Compound; System; Theory; Remark; Change in the cell's dipole moment on adsorption (positive if its positive end points outward) [e Å]; Zero-point correction to the adsorption energy [eV]; Harmonic entropy of adsorption (250 °C, 1 bar) [J/(mol K)]
dried amorphous SiO2, with strained, exposed Si and 1.4 free OH per nm²; SiH3Cl adsorbed, 1.45 nm² cell; r2SCAN+rVV10; "one patch of a glass that a learned potential made; the slab has a lower form"; 0.01; 0.04; -143